First-principles data

Within HSE06-D3(BJ)//r2SCAN+rVV10, the etch step (*O)4Si + HF(g) + NH3(g) → (*O)3SiF + *OH + NH3(g) (HF breaking the Si-O back bond, with NH3 as the proton's relay) on bare α-quartz SiO2(0001), closed by siloxane bridges (lateral cell size: 1.44 nm²) (remark: r2SCAN+rVV10 missed its lab check on barriers; the products lie above the transition state; the saddle covers only part of the step) is found to have an activation barrier (from the adsorbed state) of 0.20 eV and a transition-state energy (relative to the separated reactants) of -0.71 eV.
Within ωB97M-V//r2SCAN+rVV10 with a CCSD(T) cluster correction, the reaction N-SiH3* + NH3 + NH3 → N-SiH2(NH2)* + H2 + NH3 (co-reactant's ligand exchange; following N-H* + SiH3(NiPr2) → N-SiH3* + HNiPr2; the grafted Si is bonded to one NH of the surface) on β-Si₃N₄(0001) terminated with 6.0 NH₂ and 6.0 NH groups per nm² (1.50 nm² simulation cell) (remark: r2SCAN+rVV10 missed its lab check on barriers) is found to have an activation barrier (from the adsorbed state) of 1.40 eV, a transition-state energy (relative to the separated reactants) of 0.73 eV and a reverse barrier (from the adsorbed products) of 1.62 eV.
The reaction PhCOOH → C7H5O2* + H* (by C-H scission; PhCOOH = benzoic acid) on bare Cu(111) surface (0.88 nm² periodic slab model) was studied in rev-vdW-DF2//r2SCAN+rVV10 (remark: r2SCAN+rVV10 missed its lab check on barriers), where its activation barrier (from the adsorbed state) equals 1.66 eV and its transition-state energy (relative to the separated reactants) equals 1.00 eV.
The reaction SiH4(g) + Cl* → SiH3* + HCl(g) (exchange with a surface group; the two bonds swap partners) at a surface Ge atom on Cl-terminated Ge(001)-(2×1) (2.56 nm² simulation cell) was studied in RPBE//r2SCAN+rVV10 (remark: not checked against measurements), where its activation barrier (from the adsorbed state) equals 1.82 eV, its transition-state energy (relative to the separated reactants) equals 2.15 eV, its reverse barrier (from the adsorbed products) equals 1.26 eV and its overall barrier (largest rise from any state to a later one, desorption included) equals 2.15 eV.
The reaction SiH4(g) → SiH3* + H* (dissociative adsorption) at the two atoms of the upper terrace's last dimer (bare Si and bare Si) on otherwise hydrogen-terminated Si(001) 2x1 surface with rebonded SB-type steps (4.73 nm² simulation cell) was studied in HSE06-D3(BJ)//r2SCAN+rVV10 (remark: r2SCAN+rVV10 missed its lab check on barriers), where its activation barrier (from the adsorbed state) equals 0.22 eV, its transition-state energy (relative to the separated reactants) equals -0.12 eV, its reverse barrier equals 2.22 eV and its overall barrier (largest rise from any state to a later one) equals 0.22 eV.
Within rev-vdW-DF2//r2SCAN+rVV10, the ligand transfer F* + SiCl4 → Cl* + SiFCl3, which hands Cl to a top Al atom (originally bonded to 2 O and 2 F) on am-Al₂O₃ with 7.2 F per nm² of surface (in-plane supercell area: 1.11 nm2) (remark: r2SCAN+rVV10 missed its lab check on barriers; one patch of a glass that a learned potential made; the surface is metastable, as it has a lower form) is found to have an activation barrier (from the adsorbed state) of 0.65 eV, a transition-state energy (relative to the separated reactants) of 0.20 eV, a reverse barrier (from the adsorbed products) of 0.71 eV and an overall barrier (largest rise from any state to a later one, desorption included) of 0.65 eV.
Within r2SCAN+rVV10, the reaction Cl* + H* → HCl(g) (recombinative desorption) at neighbouring atoms of two dimers in one row (Ge-Cl and Ge-H) on P-substituted, otherwise H-terminated Ge(001)-2×1 (a single P, paired with the first atom in its dimer) (no H on P, 2.56 nm² surface cell) (remark: this method missed its lab check on barriers; no saddle was found) is found to have an activation barrier of 2.25 eV.
Within rev-vdW-DF2//r2SCAN+rVV10, the reaction HfCl4 → HfCl3* + Cl* (dissociative adsorption) on bare bixbyite In2O3(111) (1.78 nm² simulation cell) (remark: r2SCAN+rVV10 missed its lab check on barriers; a lower path may exist; other bonds change too) is found to have an activation barrier (from the start of the path) of 0.32 eV, a transition-state energy (relative to the separated reactants) of -2.06 eV and a reverse barrier of 0.21 eV.
Within ωB97M-V//r2SCAN+rVV10, the reaction OH* + BuSH → SBu* + H2O (BuSH = butanethiol) on a-Ta₂O₅ (4.7 OH/nm²) (1.27 nm² periodic slab model) (remark: r2SCAN+rVV10 missed its lab check on barriers; a lower path may exist; one patch of a glass that a learned potential made; the slab has a lower form) is found to have an activation barrier (from the adsorbed state) of 1.31 eV and a transition-state energy (relative to the separated reactants) of 0.00 eV.
Within HSE06-D3(BJ)//r2SCAN+rVV10, the reaction O-H* + HfCp(NMe2)3 → O-Hf(C5H5)(NMe2)2* + HNMe2 (first ligand exchange) on hydroxylated monoclinic HfO2(-111), with 2.3 terminal OH and 2.3 bridging OH per nm² (1.31 nm² cell) (remark: r2SCAN+rVV10 missed its lab check on barriers; a barrierless path may exist; a higher saddle may lie on the way; a lower path may exist) is found to have an activation barrier (from the adsorbed state) of 0.04 eV and a transition-state energy (relative to the separated reactants) of -1.46 eV.
Within RPBE//r2SCAN+rVV10, the reaction H2 → H* + H* on bare Ru(0001) (1.01 nm² cell) (remark: r2SCAN+rVV10 missed its lab check on barriers; the adsorbed molecule has a nearly broken bond) is found to have an activation barrier (from the adsorbed state) of 0.03 eV.
The reaction Si2H6(g) → Si2H5* + H* (dissociative adsorption) at the two atoms of one dimer (bare Si and bare Si) on clean Si(001)-2×1, with one Sb atom in the nearest like top site that isn't bonded to the site (2.36 nm² cell) was studied in rev-vdW-DF2//r2SCAN+rVV10 (remark: r2SCAN+rVV10 missed its lab check on barriers), where its activation barrier (from the adsorbed state) equals 0.24 eV, its transition-state energy (relative to the separated reactants) equals -0.32 eV, its reverse barrier equals 2.05 eV and its overall barrier (largest rise from any state to a later one) equals 0.24 eV.
Within rev-vdW-DF2//r2SCAN+rVV10, the reaction [S]* + Hf(OiPr)4 → OiPr* + [S]Hf(OiPr)3* (Hf(OiPr)4 = tetraisopropoxohafnium) at a full inhibitor layer of butanethiol (bound by BuSH → C4H9* + S* + ½ H2; 2.7 per nm²) on bare W(110) surface (1.48 nm² periodic slab model) (remark: not checked against measurements; an unconfirmed saddle; its electronic state is in doubt) is found to have an activation barrier (from the adsorbed state) of 1.22 eV.
Within rev-vdW-DF2//r2SCAN+rVV10, the reaction RuCpEt(CO)2 → Ru(C5H5)Et(CO)* + CO* (RuCpEt(CO)2 = dicarbonyl(cyclopentadienyl)(ethyl)ruthenium) on bare C54-TiSi2(001) (1.57 nm² cell) (remark: r2SCAN+rVV10 missed its lab check on barriers; a higher saddle may lie on the way; includes a rearrangement of the surface; other bonds change too; the adsorbed molecule has a nearly broken bond; the slab has a lower form) is found to have an activation barrier (from the adsorbed state) of 0.12 eV.
Within r2SCAN on r2SCAN+rVV10 geometries, the reaction P-O + NH3 → P-NH2 + H-O of one molecule with one P-O bond in PSG with a 1:8 P:Si atomic ratio (modeled as Si₃₂P₄O₇₄) (at the bond with the lowest-energy activated complex found) (remark: barely checked against measurements; the glass is a bond-switching model; probably about 0.2 eV too low, to judge by coupled cluster on molecules; a higher saddle may lie on the way) is found to have an activation barrier (from the molecule's lowest state beside the bond) of 1.41 eV.
The reaction O-GaMe2* + H2O → O-GaMe(OH)* + CH4 (co-reactant's ligand exchange; following O-H* + GaMe3 → O-GaMe2* + CH4; the grafted Ga is bonded to one O and one OH of the surface) on rutile SnO₂(110), hydroxylated with 4.7 terminal OH/nm² and 4.7 bridging OH/nm² (1.29 nm² simulation cell) was studied in ωB97M-V//r2SCAN+rVV10 (remark: r2SCAN+rVV10 missed its lab check on barriers; sensitive to the slab's thickness), where its activation barrier (from the adsorbed state) equals 1.44 eV, its transition-state energy (relative to the separated reactants) equals 0.72 eV and its reverse barrier (from an intermediate) equals 2.17 eV.
The reaction Mo(NMe2)4 → C8H23MoN4* + H* (by C-H scission; Mo(NMe2)4 = tetrakis(dimethylamido)molybdenum) at a full inhibitor layer of butanethiol (bound by BuSH → C4H9S* + ½ H2; 5.9 per nm²), less one molecule per cell, on bare Mo(110) surface (1.54 nm² periodic slab model) was studied in r2SCAN+rVV10 (remark: not checked against measurements; a higher saddle may lie on the way; an unconfirmed saddle; its electronic state is in doubt), where its activation barrier (from the adsorbed state) equals 3.26 eV.
Within optB88-vdW//r2SCAN+rVV10, the reaction Hf(NMe2)4 → Hf(NMe2)3* + NMe2* (Hf(NMe2)4 = tetrakis(dimethylamido)hafnium) on a-TiO₂ (4.1 OH/nm²) (1.46 nm² periodic slab model) (remark: r2SCAN+rVV10 missed its lab check on barriers; one patch of a glass that a learned potential made) is found to have an activation barrier (from the adsorbed state) of 0.83 eV and a transition-state energy (relative to the separated reactants) of -1.53 eV.
The reaction SiH2(g) + CH3* → CH2(SiH3)* (insertion in a surface bond) at a surface C atom at a step's edge on otherwise H-terminated 4H-SiC(0001) with bilayer steps (co-adsorbed H on an adjacent C, slab supercell with 2.62 nm² surface area per side) was studied in HSE06-D3(BJ)//r2SCAN+rVV10 (remark: not checked against measurements), where its activation barrier (from the adsorbed state) equals 1.26 eV and its reverse barrier equals 2.82 eV.
The reaction O-H* + HfCp2Cl2 → O-Hf(C5H5)Cl2* + CpH (HfCp2Cl2 = dichlorobis(cyclopentadienyl)hafnium) on TiN(111) + 1 ML O (next-layer N sites) + 1/3 ML H (on O) (0.93 nm² periodic slab model) was studied in RPBE//r2SCAN+rVV10 (remark: r2SCAN+rVV10 missed its lab check on barriers; a structure isn't fully relaxed; the path was followed in a higher electronic state), where its activation barrier (from the adsorbed state) equals 2.07 eV and its transition-state energy (relative to the separated reactants) equals 2.20 eV.
The etch step CH3F(g) → CH3 (on 1 O) + F (on 1 Ir) (CH3F breaking its C-F bond) on bare (110) facet of IrO₂ (in-plane supercell area: 1.20 nm2) was studied in r2SCAN+rVV10 (remark: not checked against measurements; a lower path may exist; a structure isn't fully relaxed), where its activation barrier (from the adsorbed state) equals 1.48 eV, its transition-state energy (relative to the separated reactants) equals 0.34 eV and its reverse barrier equals 2.83 eV.
The reaction MoO2Cl2 → MoO2Cl* + Cl* (dissociative adsorption) on Pd(111) clean surface (1.05 nm² simulation cell) was studied in RPBE//r2SCAN+rVV10 (remark: r2SCAN+rVV10 missed its lab check on barriers; a barrierless path may exist; its electronic state is in doubt), where its activation barrier (from the adsorbed state) equals 0.01 eV, its transition-state energy (relative to the separated reactants) equals 0.32 eV, its reverse barrier equals 0.34 eV and its overall barrier (largest rise from any state to a later one) equals 0.32 eV.
Within rev-vdW-DF2//r2SCAN+rVV10, the reaction O-H* + HfCp(NMe2)3 → O-Hf(C5H5)(NMe2)2* + HNMe2 (first ligand exchange) on hydroxylated monoclinic ZrO2(001), with 7.5 bridging OH per nm² (computational cell spanning 1.07 nm^2) (remark: r2SCAN+rVV10 missed its lab check on barriers; crowded by its periodic images) is found to have an activation barrier (from the adsorbed state) of 0.15 eV, a transition-state energy (relative to the separated reactants) of -0.82 eV and a reverse barrier (from the adsorbed products) of 0.53 eV.
Within optB88-vdW//r2SCAN+rVV10, the reaction Si-H* + SiMe3(NMe2) → Si-NMe2* + SiHMe3 (SiMe3(NMe2) = (dimethylamino)trimethylsilane) on Si₀.₅Ge₀.₅(100)-(2×1) with the dangling bond of each dimer atom saturated by one H (1.22 nm² periodic slab model) (remark: r2SCAN+rVV10 missed its lab check on barriers; one random arrangement of the alloy) is found to have an activation barrier (from the adsorbed state) of 1.29 eV and a transition-state energy (relative to the separated reactants) of 0.67 eV.